Computed values

At the HSE06 level, an N dangling bond (backed by two Si) near the interface of Si3N4 on the polar faces of GaN (3.3 Å into the amorphous Si3N4 from interface 2, the N face, (000-1), of GaN against Si3N4, total charge 0, reaction: N-H → bare N + H on a nearby anion) (remark: one path at one site in one model; not checked against measurements) shows an energy of the transition state relative to the neutral passivated site alone of 2.05 eV and an energy of the final state relative to the neutral passivated site alone of 1.6 eV.